Calculated properties

With DFT-PBE, we obtain for YZrSb (space group P4/nmm) a magnetic moment per atom of 0.00 μB per atom.
With DFT-r2SCAN, we obtain for PdPtF6 (space group R-3) a magnetic moment per atom of 0.25 μB per atom. Experimentally, it has a saturation moment per atom of 0.212 μB (LiSbF6 type, 4.2 K, magnetization vs 1/H).
Calculations on ScSBr (space group Pmmn) with rev-vdW-DF2 yield a magnetic moment per atom of 0.00 μB per atom.
With DFT-r2SCAN, we obtain for LuZrPd2 (space group Pmmn) a magnetic moment per atom of 0.00 μB per atom.
Calculations on NbCo2B (space group Cmcm) with DFT-r2SCAN yield a magnetic moment per atom of 0.00 μB per atom.
With DFT-r2SCAN, we obtain for ZrCuSn (space group Pnma) a magnetic moment per atom of 0.00 μB per atom.
With DFT-r2SCAN, we obtain for half-Heusler NbIrSn a magnetic moment per atom of 0.00 μB per atom.
Calculations on RbCoS2 (space group R-3m) with r²SCAN+rVV10 yield a magnetic moment per atom of 0.00 μB per atom.
With DFT-r2SCAN, we obtain for NiAlSi (space group F-43m) a magnetic moment per atom of 0.00 μB per atom.
Calculations on 1T''-niobium ditelluride with r²SCAN+D4 yield a magnetic moment per atom of 0.00 μB per atom.
With DFT-r2SCAN, we obtain for Y5Ni2Pb (space group Pmmn) a magnetic moment per atom of 0.00 μB per atom.
Calculations on Rh4As2P3Te3 (space group R3) with DFT-r2SCAN yield a magnetic moment per atom of 0.00 μB per atom.
With DFT-PBE, we obtain for SrLaPt (space group Cmcm) a magnetic moment per atom of 0.00 μB per atom.
Calculations on NdLuNi2C4 (space group Amm2) with DFT-r2SCAN (remark: 4f moments left out) yield a magnetic moment per atom of 0.00 μB per atom.
With r²SCAN+D4, we obtain for niobium dioxide bromide (space group P4mm) a magnetic moment per atom of 0.00 μB per atom.
Calculations on molybdenum dioxydichloride (space group Cc) with r²SCAN+D4 yield a magnetic moment per atom of 0.00 μB per atom.
With HSE06+D3, we obtain for ZrZnPN (space group P3m1) a magnetic moment per atom of 0.00 μB per atom.
Calculations on AuZr5N3 (space group P4/mmm) with DFT-r2SCAN yield a magnetic moment per atom of 0.00 μB per atom.
Calculations on TaIrTe2 (space group P3m1) with r²SCAN+rVV10 yield a magnetic moment per atom of 0.00 μB per atom.
Calculations on Ag3TaS4 (space group I-42m) with r²SCAN+rVV10 yield a magnetic moment per atom of 0.00 μB per atom.
Calculations on hydrated lime (space group P-3m1) with r²SCAN+rVV10 yield a magnetic moment per atom of 0.00 μB per atom.
Calculations on RbAc2Ag5Sn (space group P-6m2) with DFT-r2SCAN yield a magnetic moment per atom of 0.00 μB per atom.
Calculations on ZrReGe (space group P-62m) with DFT-r2SCAN yield a magnetic moment per atom of 0.00 μB per atom.
With DFT-HSE06, we obtain for PrOS (space group Cmce) (remark: 4f moments left out) a magnetic moment per atom of 0.00 μB per atom.